With DD-PBE0, we obtain for interstitial molecular O2 in amorphous InGaZnO4 (at a site beside a void where it rests at charge 0 as a triplet O2 molecule, with O bonded to no metal, and O bonded to no metal) (remark: a learned potential made the glass; not checked against measurements, and a related check on crystals missed; one site in one model) a (2−/−) thermodynamic transition level below the conduction band edge of 0.64 eV.